DFT results

* SrCu5 (F-43m, No. 216): r2SCAN bare plasma frequency ω_pl 4.47 eV, Fermi-surface rms average of v_F 4.82 ×10⁵ m/s, ρ·λ 14.3 ×10⁻¹⁶ Ω m²
* NaEuO2 (C2/c, No. 15): r2SCAN bare plasma frequency ω_pl 0.22 eV, Fermi-surface rms average of v_F 0.84 ×10⁵ m/s, ρ·λ 942 ×10⁻¹⁶ Ω m², minimum unscreened plasma frequency 0.16 eV, plasma frequency along the direction where it is highest 0.25 eV, ρλ product along the best axis 717 ×10⁻¹⁶ Ω m²
* SrCePd2Sn4 (Amm2, No. 38): r2SCAN bare plasma frequency ω_pl 3.65 eV, Fermi-surface rms average of v_F 5.82 ×10⁵ m/s, ρ·λ 22.7 ×10⁻¹⁶ Ω m², minimum unscreened plasma frequency 2.72 eV, plasma frequency along the direction where it is highest 4.09 eV, ρλ product along the best axis 17.7 ×10⁻¹⁶ Ω m²
* Hf3PtCu2Zn3 (P-62m, No. 189): r2SCAN bare plasma frequency ω_pl 3.46 eV, Fermi-surface rms average of v_F 3.40 ×10⁵ m/s, ρ·λ 14.8 ×10⁻¹⁶ Ω m², minimum unscreened plasma frequency 2.18 eV, plasma frequency along the direction where it is highest 5.14 eV, ρλ product along the best axis 6.76 ×10⁻¹⁶ Ω m²